Compound; Space group; Case; Method; Remark; Highest stable charge [e]; Lowest stable charge [e]
rhombohedral BaTiO3; R3m; As on Ti's site; r2SCAN with HSE06 band edges; this method missed its lab check; 1; -1